compound & symmetry & functional & result \\
\hline
Ta2Mo & Cmcm & r²SCAN & width of hyperbolic range 0.00 eV; mean interband ε2 from 800 to 2500 nm 38 \\
TiCrSi & P$\bar{6}$2m, no. 189 & r²SCAN & interband ε2 (3 eV) 20; interband ε2 (5 eV) 8.0 \\